Simulation summary

Na₂PrHoS₄ in P2/m | r²SCAN shifted to the HSE06 gap (remark: 4f levels left out) | onset of direct absorption at 1 per μm 3.66 eV | calculated onset above band gap 0.58 eV | onset of direct absorption at 10 per μm 3.82 eV | direct absorption at 589 nm 0.00 per μm | efficiency of an ideal solar cell 0.5 μm thick by direct absorption 1.1 %
Bi2Si3O9 in P63/m | r²SCAN shifted to the HSE06 gap | onset of direct absorption at 1 per μm 5.83 eV | calculated onset above band gap 0.74 eV | onset of direct absorption at 10 per μm 6.25 eV | direct absorption at 589 nm 0.00 per μm | efficiency of an ideal solar cell 0.5 μm thick by direct absorption 0.0 %
ErCdNpO₆ in P4₂nm | r²SCAN shifted to the HSE06 gap (remark: 4f levels left out) | onset of direct absorption at 1 per μm 3.04 eV | calculated onset above band gap 0.10 eV | onset of direct absorption at 10 per μm 3.88 eV | direct absorption at 589 nm 0.00 per μm | efficiency of an ideal solar cell 0.5 μm thick by direct absorption 3.9 %
ZnS in P3m1 | r²SCAN shifted to the HSE06 gap | onset of direct absorption at 1 per μm 3.41 eV | calculated onset above band gap 0.03 eV | onset of direct absorption at 10 per μm 4.58 eV | direct absorption at 589 nm 0.00 per μm | efficiency of an ideal solar cell 0.5 μm thick by direct absorption 1.6 %
Li₃PoO₃(OH) in P2₁/m | r²SCAN+rVV10 shifted to the HSE06 gap | onset of direct absorption at 1 per μm 5.13 eV | calculated onset above band gap 0.36 eV | onset of direct absorption at 10 per μm 5.18 eV | direct absorption at 589 nm 0.00 per μm | efficiency of an ideal solar cell 0.5 μm thick by direct absorption 0.0 %
CsNaSeO₄ in P6₃ | r²SCAN shifted to the HSE06 gap | onset of direct absorption at 1 per μm 6.84 eV | calculated onset above band gap 0.97 eV | onset of direct absorption at 10 per μm 7.13 eV | direct absorption at 589 nm 0.00 per μm | efficiency of an ideal solar cell 0.5 μm thick by direct absorption 0.0 %
TlZnInCl₄ in P2₁/m | r²SCAN+rVV10 shifted to the HSE06 gap | onset of direct absorption at 1 per μm 4.10 eV | calculated onset above band gap 0.20 eV | onset of direct absorption at 10 per μm 4.48 eV | direct absorption at 589 nm 0.00 per μm | efficiency of an ideal solar cell 0.5 μm thick by direct absorption 0.0 %
Rb₃Mo₂Cl₉ in P6₃/mmc | r²SCAN+U+rVV10 shifted to the HSE06 gap | onset of direct absorption at 1 per μm 3.90 eV | calculated onset above band gap 0.39 eV | onset of direct absorption at 10 per μm 4.38 eV | direct absorption at 589 nm 0.00 per μm | efficiency of an ideal solar cell 0.5 μm thick by direct absorption 0.1 %
Mg₂ScCr₃S₈ in R-3m | r²SCAN shifted to the HSE06 gap | onset of direct absorption at 1 per μm 2.91 eV | calculated onset above band gap 0.28 eV | onset of direct absorption at 10 per μm 3.17 eV | direct absorption at 589 nm 0.00 per μm | efficiency of an ideal solar cell 0.5 μm thick by direct absorption 5.0 %
CsReO₂F₄ in P-42₁m | r²SCAN+rVV10 shifted to the HSE06 gap | onset of direct absorption at 1 per μm 5.11 eV | calculated onset above band gap 0.01 eV | onset of direct absorption at 10 per μm 5.98 eV | direct absorption at 589 nm 0.00 per μm | efficiency of an ideal solar cell 0.5 μm thick by direct absorption 0.0 %
Cs3V5O14 in P31m | r²SCAN shifted to the HSE06 gap | onset of direct absorption at 1 per μm 3.55 eV | calculated onset above band gap 0.08 eV | onset of direct absorption at 10 per μm 3.66 eV | direct absorption at 589 nm 0.00 per μm | efficiency of an ideal solar cell 0.5 μm thick by direct absorption 1.1 %
Ca3P6O6N8 in P-3 | r²SCAN shifted to the HSE06 gap | onset of direct absorption at 1 per μm 6.37 eV | calculated onset above band gap 0.60 eV | onset of direct absorption at 10 per μm 6.94 eV | direct absorption at 589 nm 0.00 per μm | efficiency of an ideal solar cell 0.5 μm thick by direct absorption 0.0 %
C₁₈H₁₈GeSn in P-1 | r²SCAN+rVV10 shifted to the HSE06 gap | onset of direct absorption at 1 per μm 4.99 eV | calculated onset above band gap 0.04 eV | onset of direct absorption at 10 per μm 5.15 eV | direct absorption at 589 nm 0.00 per μm | efficiency of an ideal solar cell 0.5 μm thick by direct absorption 0.0 %
YOBr in P4/nmm | r²SCAN+rVV10 shifted to the HSE06 gap | onset of direct absorption at 1 per μm 6.11 eV | calculated onset above band gap 0.47 eV | onset of direct absorption at 10 per μm 6.45 eV | direct absorption at 589 nm 0.00 per μm | efficiency of an ideal solar cell 0.5 μm thick by direct absorption 0.0 %
CaAl₂SiO₆ in P1 | r²SCAN shifted to the HSE06 gap | onset of direct absorption at 1 per μm 6.94 eV | calculated onset above band gap 0.32 eV | onset of direct absorption at 10 per μm 7.91 eV | direct absorption at 589 nm 0.00 per μm | efficiency of an ideal solar cell 0.5 μm thick by direct absorption 0.0 %
KAgMnI4 in I-4 | r²SCAN+U+rVV10 shifted to the HSE06 gap | onset of direct absorption at 1 per μm 3.76 eV | calculated onset above band gap 0.15 eV | onset of direct absorption at 10 per μm 4.22 eV | direct absorption at 589 nm 0.00 per μm | efficiency of an ideal solar cell 0.5 μm thick by direct absorption 0.4 %
AgCd₂ZnF₈ in P-1 | r²SCAN shifted to the HSE06 gap | onset of direct absorption at 1 per μm 2.92 eV | calculated onset above band gap 0.05 eV | onset of direct absorption at 10 per μm 3.11 eV | direct absorption at 589 nm 0.00 per μm | efficiency of an ideal solar cell 0.5 μm thick by direct absorption 5.4 %
FrNp₂O₆ in P-1 | r²SCAN shifted to the HSE06 gap | onset of direct absorption at 1 per μm 3.13 eV | calculated onset above band gap 0.09 eV | onset of direct absorption at 10 per μm 4.83 eV | direct absorption at 589 nm 0.00 per μm | efficiency of an ideal solar cell 0.5 μm thick by direct absorption 3.3 %
ordered Hf₀.₅Ti₀.₅O₂ in I4₁md | r²SCAN shifted to the HSE06 gap | onset of direct absorption at 1 per μm 4.25 eV | calculated onset above band gap 0.28 eV | onset of direct absorption at 10 per μm 4.63 eV | direct absorption at 589 nm 0.00 per μm | efficiency of an ideal solar cell 0.5 μm thick by direct absorption 0.0 %
Cs₂KMnF₆ in I4/mmm | r²SCAN+U shifted to the HSE06 gap | onset of direct absorption at 1 per μm 5.97 eV | calculated onset above band gap 2.39 eV | onset of direct absorption at 10 per μm 6.96 eV | direct absorption at 589 nm 0.00 per μm | efficiency of an ideal solar cell 0.5 μm thick by direct absorption 0.3 %
Cs₂CdTiS₄ in Fddd | r²SCAN+rVV10 shifted to the HSE06 gap | onset of direct absorption at 1 per μm 3.51 eV | calculated onset above band gap 0.18 eV | onset of direct absorption at 10 per μm 3.81 eV | direct absorption at 589 nm 0.00 per μm | efficiency of an ideal solar cell 0.5 μm thick by direct absorption 1.1 %
LiAlH₄ in I4₁/a | r²SCAN+rVV10 shifted to the HSE06 gap | onset of direct absorption at 1 per μm 5.48 eV | calculated onset above band gap 0.45 eV | onset of direct absorption at 10 per μm 5.77 eV | direct absorption at 589 nm 0.00 per μm | efficiency of an ideal solar cell 0.5 μm thick by direct absorption 0.0 %
C₇H₆Cl₄N₂O₂ in Cc | r²SCAN+rVV10 shifted to the HSE06 gap | onset of direct absorption at 1 per μm 3.82 eV | calculated onset above band gap 0.03 eV | onset of direct absorption at 10 per μm 3.86 eV | direct absorption at 589 nm 0.00 per μm | efficiency of an ideal solar cell 0.5 μm thick by direct absorption 0.2 %
NdMo₂SbO₉ in C2/c | r²SCAN shifted to the HSE06 gap (remark: 4f levels left out) | onset of direct absorption at 1 per μm 4.38 eV | calculated onset above band gap 0.10 eV | onset of direct absorption at 10 per μm 4.62 eV | direct absorption at 589 nm 0.00 per μm | efficiency of an ideal solar cell 0.5 μm thick by direct absorption 0.0 %